CoRhAl2 [P4/mmm] by PBEsol → net spin moment 0.04 μB per atom
PtMn [P4/mmm], +0.5% biaxial strain in the (110) plane by r2SCAN (remark: not the ground state) → net spin moment 2.21 μB per atom